Simulation summary

alpha-cristobalite silica, (100)-oriented surface, film 5.0 angstroms in thickness | PBEsol | electron affinity (EA) 2.83 eV; vs measured: SiO2 (amorphous): electron affinity 0.9 eV (300 K, approximate)
Sc3AlN4 [Cmmm], neutral N vacancy (next to 1 Al and 5 Sc), 32-atom cell, from the pure elements | r2SCAN | defect formation energy 4.05 eV
orthorhombic palladium monosilicide | r2SCAN | ΔE_f -0.51 eV/atom; vs measured: formation enthalpy -57.7 kJ/mol (298 K)
ruthenium monosilicide (RuSi) [No. 187] | PBEsol | electronic DOS in a window of about ±0.4 eV centered on the Fermi energy 0.563 states/eV per atom
ullmannite-type PdSbTe, (001)-oriented surface, film 13.3 angstroms in thickness | PBE | surface energy 0.39 J/m^2
Al4CuPt [No. 166], Cd substituting for Al (Cd(Al)) (4-fold site), substituted fraction x = 1/16 | r2SCAN+D3(BJ) | electronic DOS in a window of about ±0.4 eV centered on the Fermi energy 0.332 states/eV per atom
rock-salt PbTe [Fm-3m], Bi substituting for Te, 1 in 16 | r2SCAN (remark: doubtful) | ΔE_sub 1.61 eV
CuPt [No. 123] | RPBE (remark: doubtful: the cell and its end members may not have kept one structure) | ΔH_mix from the Fm-3m end members Cu and Pt -123.1 meV atom⁻¹
bismuth selenide (Bi2Se3) [No. 62], (010)-oriented surface, film 4.1 angstroms in thickness | PBEsol | average nearest-neighbor distance 2.685 Å | extent of the slab's atomic coordinates along the surface normal 2.853 Å | shortest interatomic distance d_min 2.679 Å
ScAlO3 [R32], Mg substituting for Al, 25% Mg | r2SCAN | net spin magnetization integrated over the cell 1 μB | maximum site-projected spin moment 0.101 μB
platinum(II) sulfide (PtS) [No. 131], N substituting for S (N(S)), substituted fraction x = 1/16 | rSCAN (remark: doubtful: it includes the strain energy of another functional's geometry) | ΔE_sub 3.30 eV
MoO6W [No. 6], 2D sheet, 2-layer | rVV10 | m_h* (harmonic average over directions) 1.235 m_0